Computed values

HfW2N3 in I4/mmm was studied in MACE-MPA-0 (machine-learned potential), where its Hill shear modulus equals 92.34 GPa, its Young's modulus (Voigt–Reuss–Hill average) equals 253.6 GPa, its c11 equals 500.2 GPa, its c12 equals 310.1 GPa, its c13 equals 217.5 GPa and its c33 equals 515.1 GPa. Within RPBE, SnTiSi2O8 in P3 (remark: doubtful: it includes the strain energy of another functional's geometry) is found to have an E_form of -2.27 eV per atom. SiNiGe in P63/mmc was studied in DFT (LDA), where its DOS within ~0.2 eV of EF equals 0.748 states/eV per atom. GeSb2S4 in R3m (-0.5% uniaxial strain along [0001]) was studied in rVV10, where its volume equals 24.2 Å³ per atom. Within DFT (LDA), VMg4N4 in P-43m (spins ferromagnetic) is found to have a theoretical VBM–CBM gap of 0.00 eV. Within DFT-PBEsol, Nb2LiCsO6 in P4/mmm is found to have a B0 of 186 GPa. Within DFT-r2SCAN, Hf2ScKO6 in I-42m is found to have a density of 7.062 g cm⁻³, an avg. NN distance rNN of 2.150 Å, a lattice constant a of 5.542 Å, a length of lattice vector c of 8.223 Å and a Sc-site bond length averaged over the 4 nearest neighbours of 2.145 Å. Within DFT-PBEsol, PtCrO2 in C2/m (+2% biaxial strain in the (010) plane) (remark: doubtful: the result may have an error that comes from the set-up or the analysis) is found to have a largest local magnetic moment (spin contribution) of 2.177 Bohr magnetons. A 2D slab of GeSSe (+2.4% uniaxial strain in its plane, at right angles to a shortest lattice vector, other dimensions held) was studied in PW91 (remark: doubtful), where its IP equals 5.80 eV. CdZn3SSe3 in R3m (+1% uniaxial strain along [1-100]) was studied in Stillinger-Weber (force field), where its strain energy equals 0.664 meV/atom and its σ_uniaxial (tensile > 0) equals 0.925 GPa. Zr3Mo3Bi2 in R32 (-2% biaxial strain in the (0001) plane) was studied in r2SCAN+SOC (remark: doubtful), where its DOS within ~0.2 eV of EF equals 0.499 states/eV per atom. Within AM05, Ta2SiGe in Immm is found to have an E_form of -0.23 eV per atom. GaScN2 in P3m1 was studied in DFT (LDA), where its volume equals 12.6 Å³ per atom. zinc-blende ZnS in F-43m (+2% biaxial strain in the (111) plane) was studied in DFT-PBE, where its static dielectric constant κ equals 9.9. Measurements on unstrained ZnS (sphalerite, F-43m) find a static permittivity of 8.3 (at 10^12 Hz). Within DFT-PBE, BiSbSeTe2 in Imm2 (+0.75% uniaxial strain along [100]) is found to have a lattice constant a of 4.477 Å, a lattice parameter b of 6.283 Å, a length of lattice vector c of 22.34 Å, a density of 7.029 g cm⁻³, an avg. NN distance rNN of 3.067 Å and a shortest Sb nearest-neighbour distance of 2.931 Å. Ta2NbSi6 in C2/m was studied in DFT-r2SCAN (remark: doubtful: it includes the strain energy of another functional's geometry), where its E_form equals -0.39 eV per atom.